Within DD-r2SCAN, S on O's site in monoclinic HfO2 (P21/c) (on the O site with 3 Hf neighbours at a mean 2.08 Å, net spin 0 μB at charge 0 and 1 μB at charge -1) is found to have a mass-weighted displacement ΔQ between the charge states (0/-1) of 2.46 amu^½ Å and a largest displacement of an atom between the charge states (0/-1) of 0.19 Å.
Within optB88-vdW//rev-vdW-DF2, the reaction Ir(acac)3(g) + 3/2 BH3(g) → Ir(s) + 3/2 BH2OC(CH3)(CHC(CH3)(O))(g) + 3/2 Hacac(g) (Hacac: acetylacetone (enol), acac: acetylacetonate) (remark: this method missed its lab check, putting depositions too far uphill) is found to have an electronic reaction energy of -3.63 eV, a reaction free energy with each gas at 1 bar (200 °C) of -4.14 eV, a reaction free energy with each gas at 1 bar (300 °C) of -4.26 eV and a reaction free energy with each gas at 1 bar (400 °C) of -4.37 eV.